DFT results

* freestanding (210)-oriented brookite (Pbca) TiO2 film 4 cation layers thick, clean slab, indexed to a 9.2 × 5.4 × 5.1 Å bulk cell: PBEsol on r2SCAN+rVV10 geometries (remark: not checked against measurements; these methods wrongly put other TiO2 phases below rutile) energy difference ΔE relative to the bulk tetragonal rutile (P42/mnm) phase 182.4 meV per cation, excess energy of the underlying bulk polymorph over bulk rutile (P42/mnm) -41.9 meV per cation